First-principles data

crystal  space group  case  method  remark  bond length H-Ge (at the defect, 64-site cell, one k-point) [Å]
diamond-cubic Ge  Fd3̄m  H–vacancy defect pair (Hᵢ–V_{Ge}), at the experimental lattice parameters, charge state -3, C_3v symmetry  RPBE  the cell may be too small  1.562